DFT results

We ran RPA, on RPBE's structures on the (001) surface of La2Pd5Si2 in P4/mmm and found that its CO adsorption energy (RPA) is -1.09 eV.

When the tetragonal Pd2Si2Th (112) surface in I4/mmm (sites: 2) is calculated with RPA, on RPBE's structures, the CO adsorption energy (RPA) is -0.63 eV.